DFT results

formula  space group  case  functional  remark  result  measured
rock salt calcium sulfide  Fm3̄m  +2.4% uniaxial strain parallel to [001]  PBEsol  doubtful  mean electron mass 0.41 electron masses  -
rhombohedral diyttrium carbide (Y₂C)  R3̄m  +4.5% biaxial strain parallel to (0001)  PBEsol  -  lattice constant a 3.722 Å; lattice constant c 17.91 Å; density 4.401 g/cm³; mean distance to the nearest neighbour 2.514 Å; shortest distance from Y to its first shell of neighbours 2.514 Å; longest distance from Y to its first shell of neighbours 2.514 Å  unstrained Y2C (anti-CdCl2 type, R-3m): a = 3.617, c = 17.96 Å